crystal  symmetry  case  theory  remark  WF [eV]  lab value
ordered PtGe0.5Si0.5  -  (100) thin film, t_film ≈ 7 Å, surface ∥ parent {110}_tet, Zr replacing the outermost Ge  PBE  -  3.10  -
NbWS3Se  C2/m  sheet, 1 layer  PBE+D3(BJ)  doubtful  5.63  -
Li2Mg  Cmcm  (100) surface, 4.9 Å film  PBEsol  -  2.77  -
(11-20) Si2CGe surface  R3m  t_film = 6.9 Å  PBEsol  -  4.53  -
MnAu4  I4/m  (110) surface, 13.6 Å film  LDA  -  4.97  -
BiAlS3  P3m1  ultrathin sheet, number of layers: 3  LDA  doubtful  3.84  -
(001) C54 TiSi2 surface  -  t_film = 6.4 Å  PBE+rVV10L  -  3.87  TiSi2 (Fddd): work function = 3.95 eV
(110) beta-MoGe2 surface  -  t_film = 4.7 Å  PBEsol  -  4.51  -
(111) L12 Pd3Fe surface  -  t_film = 6.6 Å  PBEsol  -  5.12  -
BeZrB  -  (11-20) thin film, film thickness ~8 Å, plane indexed on the ordered lattice  PBEsol  -  3.83  -
Al  Fm-3m  (001) surface, 16.1 Å film  r2SCAN  -  4.24  work function = 4.41 eV (fcc, (001) face)
Ni  -  (11-20) thin film, ~8 Å thick, outermost Ni replaced by Pd  PBE  -  4.84  -
(110) C11b WSi2 surface  -  t_film = 9.1 Å  PBEsol  -  4.42  WSi2 (I4/mmm): work function = 4.7 eV (approximate mid-value of reported values)
(11-20) HfWVC3 surface  P3m1  t_film = 4.7 Å  PBE  -  4.06  -
(110) Heusler MnCo2Si surface  -  t_film = 5.9 Å  r2SCAN+rVV10  doubtful  4.71  -
CuTiO2  R-3m  (11-20) surface, 8.7 Å film  PBEsol  -  3.32  -
(100) WGeSn surface  C2/m  t_film = 13.0 Å  PBEsol  -  4.42  -
(100) HfPtSi2 surface  Pmn2_1  t_film = 4.1 Å  PBE  -  4.48  -
C40 NbSi2  P6422  (0001) surface, 6.6 Å film  r2SCAN  -  4.08  NbSi2 (P6222): work function = 4.2 eV
(110) fluorite-type TiH2 surface  -  t_film = 7.7 Å  r2SCAN  -  3.09  -
(010) AgBiS surface  Pnma  t_film = 8.8 Å  PBEsol  -  4.52  -
(110) AgNiAl surface  I4mm  t_film = 10.6 Å  optB88-vdW  -  4.63  -
(111) NaTl-type LiZn surface  -  t_film = 10.5 Å  PBEsol  -  2.79  -
HfMoN2  P-6m2  (11-20) surface, 7.4 Å film  vdW-DF-C09  -  3.75  -